rev-vdW-DF2 predicts that HI adsorbed on Mo(110) precovered with 1.1 PhMe per nm² (1.75 nm² cell) has a q$_{Bader}$(ads) of -0.20 e, a ΔΦ (after minus before adsorption) of -0.12 eV and a highest harmonic vibrational frequency of the adsorbate of 1332 cm^-1.